| compound | space group | theory | result |
|---|---|---|---|
| Pd48BP15 | Cm | DFT (r2SCAN) | E_form -0.50 eV/atom |
| LiCa2Ge2 | C2/m | DFT (r2SCAN) | modulus of elasticity in shear 31 GPa; Young's modulus E 76 GPa |